Calculated properties

formula	space group	case	functional	remark	result
TiN(111), with a full layer of O in the places of the next N, and H on one O in three	-	reaction O-[C5H13O2Si]* + MoO2Cl2 → O-MoO2Cl* + [C5H13O2Si]Cl at a full inhibitor layer of trimethoxy(propyl)silane (bound by Si(nPr)(OMe)3 + H* → SiC5H13O2* + CH4O; 1.8 per nm²), 1.62 nm² cell	optB88-vdW//r2SCAN+rVV10	not checked against measurements; a surface atom is drawn up, over an unknown barrier; from a constrained structure, not a true saddle; other bonds change too; the adsorbed precursor is ionized, so this holds only at about one per cell	Ea from the adsorbed state 1.13 eV
C	Fd-3m	interstitial N, in its lowest form at each charge	DD-r2SCAN	-	(0/−) CTL above the VBM 4.27 eV; rate of change with pressure of ET − EV for the (0/-1) level 1 meV/GPa; ∂(E_CBM − ε(0/-1))/∂P 4 meV/GPa
dissociative electron attachment to gas-phase CHFClI yielding CHFI⁻ + Cl	-	-	ωB97M-V//ωB97X-D3(BJ)	not checked against measurements	thermochemical threshold at 0 K 1.87 eV
amorphous HfO2 with 6.7 OH per nm²	-	reaction HCOOH → O2CH* + H* (by O-H scission), 1.19 nm² cell, gas at 10 Pa	transition-state theory on rev-vdW-DF2//r2SCAN+rVV10	this method missed its lab check on sticking probabilities; one patch of a glass that a learned potential made; other bonds change too; the product can fall back, so it assumes a further step that takes 1 s; the saddle may be that of another motion; with estimated vibrations	base-10 logarithm of the per-site net rate in s⁻¹ at 150 °C, assuming no competing reactions 1.9; base-10 logarithm of the per-site net rate in s⁻¹ at 250 °C, assuming no competing reactions -1.0; base-10 logarithm of the per-site net rate in s⁻¹ at 350 °C, assuming no competing reactions -3.0; base-10 logarithm of the per-site net rate in s⁻¹ at 450 °C, assuming no competing reactions -4.4